How well do first-principles methods describe HfTe5 (Cmcm)?

Density: calculated: r2SCAN+rVV10 6.72 g/cm³; r2SCAN+D4 6.62 g/cm³; vdW-DF-cx 6.96 g/cm³; PBE+D3(BJ) 7.123 g/cm³; rev-vdW-DF2 6.78 g/cm³; vdW-DF3-opt2 6.84 g/cm³; optB86b-vdW 6.8 g/cm³; r2SCAN+D3(BJ) 6.754 g/cm³; DFT (r2SCAN) 6.39 g/cm³ | lab: 6.858 g/cm³ (X-ray lattice constants); 6.806 g/cm³ (298 K, pycnometry)